orthorhombic CuNiRuTa (Pmmm) by DFT (PBEsol) → a-axis lattice constant 3.503 Å, b-axis lattice constant 3.769 Å, c 3.945 Å
tetragonal SnGaMg6 (P4/mmm), Ge substitutional on Sn, sublattice concentration 1/8 by DFT (r2SCAN) → a-axis lattice constant 4.374 Å, c 8.773 Å, average of the 12 shortest interatomic distances from the doping site 3.088 Å, ΔV_atom/V_atom -0.686 %
YNb2Ru3 (P4/mmm) by DFT (r2SCAN) → a-axis lattice constant 3.163 Å, c 10.36 Å, ρ 9.260 g/cm3, average distance from each atom to its closest neighbor 2.734 Å, shortest interatomic contact 2.633 Å
monoclinic cadmium diarsenide (P2_1/c) by DFT (r2SCAN) → a-axis lattice constant 9.934 Å, b-axis lattice constant 8.051 Å, c 8.458 Å, ρ 5.272 g/cm3, average distance from each atom to its closest neighbor 2.498 Å, β (conventional cell) 102.4 degrees; vs experiment: CdAs2 (tetragonal, I4122): density = 5.88 g/cm³
orthorhombic copper germanate (Pmma), C substitutional on Ge, sublattice concentration 1/6 by r²SCAN+D3(BJ) (remark: not the ground state) → a-axis lattice constant 8.219 Å, b-axis lattice constant 2.882 Å, c 4.807 Å, average of the 4 shortest interatomic distances from the doping site 1.416 Å, ΔV_atom/V_atom -2.969 %
orthorhombic Ta3ZrC4 (Pmmm) by DFT (r2SCAN) → a-axis lattice constant 3.190 Å, b-axis lattice constant 4.516 Å, c 6.403 Å
trigonal SnPb2Se2Te (P3m1) by DFT (r2SCAN) → a-axis lattice constant 4.412 Å, c 10.86 Å
monoclinic BeAs2 (P2_1/c) by DFT (r2SCAN) → a-axis lattice constant 8.645 Å, b-axis lattice constant 7.289 Å, c 7.536 Å
SrFeSn3 (Fmm2) by DFT (PBEsol) → a-axis lattice constant 6.721 Å, b-axis lattice constant 6.725 Å, c 10.74 Å, ρ 6.836 g/cm3, average distance from each atom to its closest neighbor 2.671 Å, average nearest-neighbor distance around Fe (CN = 5) 2.509 Å
orthorhombic AgPt3La4 (Pmm2) by DFT (r2SCAN) → a-axis lattice constant 4.008 Å, b-axis lattice constant 4.656 Å, c 11.18 Å
ilmenite nickel titanate (R-3), Si substitutional on Ti, sublattice concentration 1/8 by DFT (r2SCAN) (remark: not the ground state) → a-axis lattice constant 4.993 Å, c 13.67 Å, average of the 6 shortest interatomic distances from the doping site 1.829 Å, ΔV_atom/V_atom -1.629 %
Sb3Te2Se2 (C2/m) by DFT (r2SCAN) → a-axis lattice constant 14.15 Å, b-axis lattice constant 4.227 Å, c 7.426 Å, β (conventional cell) 95.32 degrees
rhombohedral Al6C3N2 (R-3m), Cd substitutional on Al (next to 1 C and 3 N), sublattice concentration 1/18 by DFT (r2SCAN) → a-axis lattice constant 3.279 Å, c 40.67 Å, average of the 4 shortest interatomic distances from the doping site 2.279 Å, ΔV_atom/V_atom 2.435 %
monoclinic Pb7Se3Te4 (Cm), Bi substitutional on Pb (site 2 of 7), sublattice concentration 1/21 by DFT (PBEsol) (remark: doubtful: the k-mesh, or the interpolation on it, may be too coarse) → a-axis lattice constant 7.693 Å, b-axis lattice constant 4.419 Å, c 25.80 Å
cubic palladium triphosphide (Im-3), Se substitutional on P, sublattice concentration 1/24 by DFT (r2SCAN) → a-axis lattice constant 8.220 Å, average of the 4 shortest interatomic distances from the doping site 2.459 Å, ΔV_atom/V_atom 1.466 %
tetragonal PdCoSi (P4/nmm) by DFT (r2SCAN) → a-axis lattice constant 3.546 Å, c 5.980 Å, ρ 8.545 g/cm3, average distance from each atom to its closest neighbor 2.296 Å, shortest interatomic contact 2.248 Å